First-principles data

PET-OMAD-S (machine-learned potential) run on Cd₂Zn₂SeTe₃ in No. 42 finished: bulk modulus K = 46 GPa
HISS run on Y₂RePt₃Si₄ in No. 115 finished: D(E) averaged from about 0.2 eV below to about 0.2 eV above E_F = 0.252 states/eV per atom
SevenNet-l3i5 (machine-learned potential) run on Co3Ni5Ge4 in P3m1 (remark: without LO-TO splitting) finished: highest phonon wavenumber at q = 0 (without LO–TO splitting) = 290 1/cm
HSE06 hybrid DFT run on PtNi₃SiGe in No. 187, with the lattice vectors of CoNi₃SiGe finished: D(E) averaged from about 0.2 eV below to about 0.2 eV above E_F = 0.308 states/eV per atom
r2SCAN meta-GGA run on Cd2Hg2SeTe3 in P1 finished: relative energy E_rel (reference: Amm2 ordering) = 3.391 meV/atom
r2SCAN+rVV10 run on MnVO₄ in No. 26 finished: net spin moment = 0.67 μB/atom
WC run on Si₂Te₅ in No. 12 (remark: doubtful: it relaxed to a cell whose proportions differ from the given one's by over 8%) finished: mean atomic volume = 29.3 A^3/atom
HSE06 hybrid DFT run on CdGaPTe in R3m (remark: doubtful: it includes the strain energy of another functional's geometry) finished: E_form = -0.34 eV per atom
DFT-LDA run on Ta₃Cr₅ in No. 65 finished: D(E) averaged from about 0.2 eV below to about 0.2 eV above E_F = 0.699 states/eV per atom
DFT (PBEsol) run on BaHfSn₂O₆ in No. 99 finished: density = 7.734 g/cm³, ⟨d_NN⟩ = 2.161 Å, lattice constant a = 4.114 Å, c-axis lattice parameter = 8.235 Å, average distance from the Hf site to its 6 nearest neighbors = 2.074 Å
DFT-LDA run on CaNi₂Al in No. 123 finished: E_form = -0.31 eV per atom
DFT (PBEsol) run on SnC in No. 166 finished: D(E) averaged from about 0.2 eV below to about 0.2 eV above E_F = 0.144 states/eV per atom
mBEEF run on V4ZnC2As in P-6m2, +1.5% uniaxial strain along [11-20] finished: D(E) averaged from about 0.2 eV below to about 0.2 eV above E_F = 0.546 states/eV per atom
revTPSS run on ordered Ga₀.₅Al₀.₅Sb in No. 160 finished: effective mass of electrons = 0.05 m0
r2SCAN+rVV10 run on AuAg2SnBi in P3m1 finished: E_form = 0.17 eV per atom
DFT-LDA run on In₄NPAs₂ in No. 156, under 2 GPa finished: D(E) averaged from about 0.2 eV below to about 0.2 eV above E_F = 0.097 states/eV per atom
DFT-LDA run on Fe₂Ir₃ in No. 12, magnetic moments in a 120° spiral finished: computed band gap E_g = 0.00 eV
r2SCAN meta-GGA run on Fe3SiO in Cmcm finished: E_form = -0.40 eV per atom
DFT (PBEsol) run on Pt3Ni2 in P-1, spins alternating (100) planes finished: D(E) averaged from about 0.2 eV below to about 0.2 eV above E_F = 2.132 states/eV per atom, maximum site-projected spin moment = 0.000 Bohr magnetons, E − E(FM start) = 31.12 meV per Ni atom
r2SCAN+D3(BJ) run on C₄H₁₂Si in No. 62, under 6 GPa finished: mean atomic volume = 6.8 A^3/atom
SOGGA11 run on Hf₄Nb₃C₆ in No. 166 finished: D(E) averaged from about 0.4 eV below to about 0.4 eV above E_F = 0.415 states/eV per atom
HSE06 hybrid DFT run on Pd₃ZnO₆ in No. 65 finished: threshold energy for strong absorption (10 per micrometer) = 2.698 eV, R(589 nm) = 28.92 %, RI at 589 nm = 3.299, extinction coefficient at 589 nm = 0.290, RI at 193 nm = 1.802, extinction coefficient at 193 nm = 1.315
PBEsol+SOC run on Hf₃TaFe₄ in No. 123 finished: D(E) averaged from about 0.2 eV below to about 0.2 eV above E_F = 0.603 states/eV per atom, maximum site-projected spin moment = 0.638 Bohr magnetons, magnitude of the largest atomic orbital magnetic moment = 0.019 Bohr magnetons
DFT-LDA run on Fe₆CoPt₂Ni in No. 99 finished: net spin moment = 1.88 μB/atom